We ran r2SCAN with HSE06 band edges on Mn on Nb's site in SrNb2O6 [P21/c] (site 4e at 0.01 0.53 0.14) and found that its free-to-bound emission linewidth at 300 K (electron capture in charge state 0) is 0.66 eV. When C on N's site in Sr2ZnN2 [I4/mmm] is calculated with r2SCAN with HSE06 band edges (remark: further charges may be stable), the 300 K emission peak width (FWHM) for capture of a VBM hole by the -1 charge state is 0.37 eV. When indium-site iron in bixbyite indium oxide (8a (0, 0, 0)) is calculated with HSE06 (remark: further charges may be stable), the free-to-bound emission linewidth at 300 K (electron capture in charge state +1) is 0.66 eV. When a missing sulfur atom in Ag2LiPS4 [I-42m] is calculated with r2SCAN with HSE06 band edges, the free-to-bound emission linewidth at 300 K (electron capture in charge state +1) is 0.48 eV. When a missing iodine atom in BiSr4I5 [C2/m] (4i site at (0.33, 0, 0.65)) is calculated with r2SCAN+rVV10 with HSE06 band edges, the 300 K emission peak width (FWHM) for capture of a VBM hole by the 0 charge state is 0.43 eV. When an interstitial molybdenum atom in t-zirconia is calculated with HSE06, the free-to-bound emission linewidth at 300 K (electron capture in charge state +3) is 0.61 eV. We ran r2SCAN+rVV10 with HSE06 band edges on tellurium on the cadmium site in Cd3MgTe4 [Amm2] (2a (0, 0, 0.5)) and found that its free-to-bound emission linewidth at 300 K (electron capture in charge state +1) is 0.38 eV. We ran r2SCAN+rVV10 with HSE06 band edges on a missing sulfur atom in InAsS4 [I-4] and found that its 300 K emission peak width (FWHM) for capture of a VBM hole by the -1 charge state is 0.42 eV.